Calculated properties

## tetragonal ordered Pt4CoZn0.5Hg0.5 (I4/mmm, no. 139)
PBEsol results
transverse acoustic velocity vT in polycrystalline form: 2.076 km/s
Debye characteristic temperature from elastic data: 284.9 K